{"formula": "alpha-N4Si3", "case": "vanadium substitutional on Si, substitutional on Wyckoff letter c (multiplicity 6), nitrogen coordination number 4, mean neighbour distance 1.74 Å", "xc": "DD-RSH-CAM", "distance between V and its nearest neighbor N in the +1 charge state [Å]": 1.77, "off-center displacement of V (charge state +1) [Å]": 0.04, "distance between V and its nearest neighbor N in the 0 charge state [Å]": 1.81, "off-center displacement of V (charge state 0) [Å]": 0.12, "distance between V and its nearest neighbor N in the -1 charge state [Å]": 1.89, "off-center displacement of V (charge state -1) [Å]": 0.17}
{"formula": "wurtzite AlN", "sg": "P63mc", "case": "vanadium substitutional on Al", "xc": "DD-RSH-CAM", "distance between V and its nearest neighbor N in the -1 charge state [Å]": 2.06, "off-center displacement of V (charge state -1) [Å]": 0.07}